Calculations on BaLaMgTaO6 (R3) with HSE06 yield a ΔH_f of -3.18 eV per atom.
With r2SCANh, we obtain for NbBO4 (I41/amd, no. 141) a computed direct gap E_g^dir of 4.05 eV, a computed band gap in the presence of spin-orbit coupling of 4.03 eV, a density ρ of 5.28 g/cm³ and an energy relative to competing phases of -57 meV atom⁻¹. Experimentally, it has a density of 5.27 g/cm³ (zircon type, X-ray density).
With r²SCAN, we obtain for ZnIn2SiAs4 (I-4, no. 82) an atomic volume of 24.7 Å^3/atom.
Calculations on the Ti3Os2Cd2(001) surface (I4/mmm, no. 139) with r²SCAN yield a surface energy γ of 0.69 J/m².